Calculated properties

oxygen vacancy in low-density amorphous InGaZnO4 (5.24 g/cm³) (simulation cell of 168 atoms, sample ID 3) was studied in DD-PBE0 + transition-state theory with r2SCAN prefactors (remark: a learned potential made the glass; not checked against measurements; corrected for the glass's own relaxation), where its log10 of the defect's diffusivity in cm²/s (at 100 °C, Fermi level at the conduction band minimum, with trapping at charge 0) equals -33.6, its log10 of the defect's diffusivity in cm²/s (at 200 °C, Fermi level at the conduction band minimum, with trapping at charge 0) equals -26.2, its log10 of the defect's diffusivity in cm²/s (at 300 °C, Fermi level at the conduction band minimum, with trapping at charge 0) equals -21.4 and its log10 of the defect's diffusivity in cm²/s (at 400 °C, Fermi level at the conduction band minimum, with trapping at charge 0) equals -18.0. An N atom (bonded to 2 C, and to Si of the surface) of intact adsorbed imidazole on dried amorphous SiO2, with strained, exposed Si and 1.4 free OH per nm² (coverage 0.69 per nm²) was studied in r2SCAN+rVV10 (remark: one small patch, and a learned potential made the glass; the surface is metastable, as it has a lower form), where its shortest bond length N-C equals 1.33 Å, its longest bond length N-C equals 1.38 Å, its bond length N-Si (to the surface) equals 1.87 Å and its height above the adsorbate-free surface's top heavy atom equals 0.1 Å.